1. amorphous Al2O3 with 7.2 OH per nm², surface Al atom (bonded to 5 O; 1.4 Å below the surface's top heavy atom): r2SCAN ΔSCF on r2SCAN+rVV10 geometries (remark: one small patch, and a learned potential made the glass; the surface is metastable, as it has a lower form) core-level Al 2p3/2 binding-energy shift (relative to the substrate's own line) 0.20 eV, initial-state part of the Al 2p3/2 shift (relative to the substrate's own line) -0.23 eV, final-state (screening) part of the Al 2p3/2 shift (relative to the substrate's own line) 0.43 eV